isolated O⁰–Pb⁰ atom pair, lowest electronic state found, relative to the separated-atom limit by scalar-relativistic PBE0 (remark: not checked against measurements) -> interaction energy (0.5 Å apart) 1040.8 eV, interaction energy (0.6 Å apart) 581.4 eV, interaction energy (0.7 Å apart) 338.6 eV, interaction energy (0.8 Å apart) 204.2 eV
isolated He⁰–Br⁰ atom pair, lowest electronic state found, relative to the separated-atom limit by scalar-relativistic Hartree-Fock (remark: not checked against measurements) -> interaction energy (2.2 Å apart) 0.356 eV, interaction energy (2.4 Å apart) 0.178 eV, interaction energy (2.6 Å apart) 0.087 eV, interaction energy (2.8 Å apart) 0.042 eV
isolated Cl⁰–Zn⁰ atom pair, lowest electronic state found, relative to the separated-atom limit by scalar-relativistic r2SCAN (remark: not checked against measurements) -> interaction energy (1.1 Å apart) 44.90 eV, interaction energy (1.2 Å apart) 28.40 eV, interaction energy (1.3 Å apart) 17.31 eV, interaction energy (1.4 Å apart) 9.897 eV, interaction energy (1.5 Å apart) 5.026 eV, interaction energy (1.6 Å apart) 1.886 eV
an isolated pair of neutral Tc and Ta atoms, lowest electronic state found, relative to the separate atoms by scalar-relativistic Hartree-Fock (remark: not checked against measurements; lacks spin-orbit coupling, which matters here) -> interaction energy (1.8 Å apart) 3.622 eV, interaction energy (2 Å apart) 1.290 eV